Relaxed structures from a DFT study of Zn at the Σ5 (310)[001] symmetric tilt grain boundary in bcc Mo

They can include metastable forms and reference structures, such as a clean host or a free molecule. Learned potentials proposed many of the starting structures, and made any amorphous part.

A bicrystal and its third vector (Mo129Zn), relaxed in r2SCAN:
130
Lattice="7.8769 4.9818 -0.011 -7.8769 4.9818 0.0024 -0.0224 -0.0226 26.3817" pbc="T T T"
Mo -4.723 4.439 0.007
Mo -1.575 4.437 0.011
Mo 1.575 4.443 -0.003
Mo 4.726 4.444 -0.003
Mo 0 9.422 0.002
Mo -1.991 1.498 1.205
Mo 1.158 1.497 1.194
Mo -3.57 6.477 1.194
Mo -0.416 6.473 1.195
Mo 2.735 6.478 1.196
Mo -3.469 3.494 2.124
Mo -0.32 3.492 2.126
Mo 2.831 3.493 2.113
Mo -1.895 8.475 2.111
Mo 1.256 8.476 2.114
Mo -0.334 0.483 3.124
Mo -5.061 5.465 3.11
Mo -1.909 5.468 3.117
Mo 1.241 5.465 3.106
Mo 4.394 5.465 3.114
Mo -1.9 2.492 4.126
Mo 1.251 2.496 4.117
Mo -3.476 7.475 4.117
Mo -0.325 7.472 4.114
Mo 2.827 7.478 4.117
Mo -6.628 4.482 5.116
Mo -3.478 4.48 5.113
Mo -0.328 4.48 5.112
Mo 2.826 4.479 5.104
Mo 5.975 4.477 5.098
Mo -0.327 1.489 6.106
Mo -5.048 6.47 6.092
Mo -1.901 6.475 6.112
Mo 1.247 6.469 6.085
Mo 4.399 6.471 6.096
Mo -5.054 3.487 7.118
Mo -1.904 3.488 7.111
Mo 1.248 3.486 7.106
Mo 4.399 3.485 7.095
Mo -0.331 8.464 7.089
Mo -6.623 5.479 8.099
Mo -3.479 5.486 8.098
Mo -0.327 5.48 8.094
Mo 2.82 5.48 8.095
Mo 5.972 5.482 8.091
Mo -3.477 2.488 9.09
Mo -0.329 2.491 9.093
Mo 2.821 2.476 9.08
Mo -1.91 7.481 9.132
Mo 1.25 7.451 9.067
Mo -0.299 9.5 10.026
Mo -5.05 4.495 10.097
Mo -1.915 4.479 10.097
Mo 1.245 4.485 10.095
Mo 4.377 4.505 10.065
Mo -1.899 1.443 11.111
Mo 1.25 1.488 11.098
Mo -0.313 6.446 11.069
Mo -3.464 6.456 11.106
Mo 2.821 6.463 11.086
Zn -1.885 8.494 11.915
Mo -3.578 3.448 12.004
Mo -0.419 3.473 11.999
Mo 2.756 3.47 11.986
Mo 1.127 8.459 11.979
Mo -0.043 0.501 13.208
Mo -4.739 5.486 13.196
Mo -1.596 5.491 13.18
Mo 1.547 5.487 13.197
Mo 4.697 5.493 13.234
Mo -2.769 3.448 14.392
Mo 0.379 3.439 14.388
Mo 3.526 3.442 14.383
Mo -1.215 8.393 14.395
Mo 1.977 8.412 14.364
Mo -1.308 1.443 15.308
Mo 1.845 1.433 15.296
Mo -2.88 6.417 15.306
Mo 0.271 6.431 15.286
Mo 3.431 6.421 15.293
Mo -1.281 4.448 16.312
Mo 1.866 4.449 16.295
Mo 5.023 4.439 16.293
Mo -4.442 4.45 16.307
Mo 0.274 9.419 16.275
Mo -2.872 2.435 17.311
Mo 0.28 2.43 17.308
Mo 3.43 2.436 17.305
Mo -1.297 7.419 17.307
Mo 1.85 7.422 17.302
Mo -6.018 5.437 18.288
Mo -2.865 5.434 18.288
Mo 0.283 5.434 18.287
Mo 3.433 5.435 18.282
Mo 6.582 5.434 18.283
Mo -4.444 3.443 19.29
Mo -1.293 3.442 19.291
Mo 1.857 3.445 19.281
Mo 5.009 3.441 19.279
Mo 0.284 8.427 19.272
Mo 0.28 1.443 20.299
Mo -4.448 6.424 20.288
Mo -1.295 6.423 20.29
Mo 1.856 6.425 20.288
Mo 5.006 6.425 20.288
Mo -6.021 4.433 21.292
Mo -2.87 4.434 21.292
Mo 0.28 4.434 21.293
Mo 3.429 4.433 21.283
Mo 6.581 4.434 21.278
Mo -1.295 2.448 22.278
Mo 1.854 2.448 22.265
Mo -2.87 7.431 22.268
Mo 0.28 7.431 22.265
Mo 3.43 7.431 22.265
Mo 0.287 0.439 23.268
Mo -4.439 5.422 23.269
Mo -1.288 5.422 23.27
Mo 1.863 5.421 23.269
Mo 5.014 5.421 23.27
Mo -2.879 3.449 24.279
Mo 0.273 3.449 24.282
Mo 3.424 3.449 24.271
Mo -1.302 8.43 24.271
Mo 1.849 8.431 24.268
Mo 1.948 1.449 25.188
Mo -1.203 1.45 25.2
Mo -2.78 6.433 25.189
Mo 0.374 6.436 25.19
Mo 3.525 6.432 25.19
